{"compound": "unsaturated bond on a Ga atom bonded to three N atoms, close to the interface of Al2O3 on Al0.25Ga0.75N(0001)", "system": "0.9 Å into the Al0.25Ga0.75N from interface 1, the Ga face, (0001), of Al0.25Ga0.75N against Al2O3, total charge 0, reaction: Ga• + H2 → Ga-H + H", "method": "RPBE", "remark": "one path at one site in one model; not checked against measurements", "energy of the initial state with respect to the neutral dangling bond plus free H2 [eV]": 1.29, "apparent reaction barrier measured from the isolated neutral dangling bond and gaseous H2 [eV]": 1.98, "final-state energy relative to the isolated neutral dangling bond and gas-phase H2 [eV]": 1.95, "reaction energy ΔEr with non-interacting reactants and non-interacting products [eV]": 1.65}
{"compound": "Si dangling bond backed by two O and one Si near the SiO2/Si(001) interface (model 2)", "system": "0.9 Å into the amorphous SiO2 from interface 1, total charge 0, reaction: Si• + H2 → Si-H + H", "method": "RPBE", "remark": "one path at one site in one model; the same calculation in HSE06 missed its lab check", "energy of the initial state with respect to the neutral dangling bond plus free H2 [eV]": 0.09, "apparent reaction barrier measured from the isolated neutral dangling bond and gaseous H2 [eV]": 1.13, "reaction energy ΔEr with non-interacting reactants and non-interacting products [eV]": 1.04}
{"compound": "a Ga dangling bond (backed by three N) near the interface of Si3N4 on the polar faces of Al0.25Ga0.75N", "system": "0.6 Å into the Al0.25Ga0.75N from interface 1, the metal face, (0001), of Al0.25Ga0.75N against Si3N4, total charge 0, reaction: Ga• + H2 → Ga-H + H", "method": "r2SCAN+rVV10", "remark": "one path at one site in one model; the released atom ends up bonded, not free; an end point may not be fully relaxed; the path dips below its start; not checked against measurements", "energy of the initial state with respect to the neutral dangling bond plus free H2 [eV]": 0.60}
{"compound": "•N=Si2 center near the interface of Si3N4 on Si(001)", "system": "0.4 Å into the Si from interface 1, total charge 0, reaction: N• + H2 → N-H + H", "method": "LC-ωPBE", "remark": "one path at one site in one model; the released atom ends up bonded, not free; the reactants have a lower arrangement; not checked against measurements", "energy of the initial state with respect to the neutral dangling bond plus free H2 [eV]": 0.76}